| Crystal | Space group | Case | Functional | Remark | Result |
|---|---|---|---|---|---|
| CH | P-3m1, no. 164 | shear strain of +3% between the [11-20] and [1-100] directions | LDA | - | E(ε) − E(0) 4.589 meV per atom; shear component of the stress tensor 8.066 GPa |
| Mn3OF5 | P-1 | +4.5% biaxial strain in the (001) plane, other dimensions held | PBEsol | not the ground state | mean nearest-neighbour distance 2.036 angstrom; d_min(O–first shell) 1.921 angstrom; maximum distance from O to its first-shell neighbors 1.998 angstrom |
| Te₂SiO₆ | P2₁/c, no. 14 | - | SevenNet-l3i5 (machine-learned potential) | - | VRH shear modulus G 25.87 GPa; aggregate Young's modulus Y (VRH) 62.97 GPa; Poisson's ratio from the Hill-averaged bulk and shear moduli 0.217; speed of sound (longitudinal, polycrystalline) 3.858 km s⁻¹; transverse elastic wave velocity in the polycrystal 2.319 km s⁻¹; elastic-constant Debye temperature TD 312.8 K |
| Sn₅ZnO₆ | P4mm, no. 99 | - | PBE+D3(BJ) | - | enthalpy of formation -1.29 eV/atom |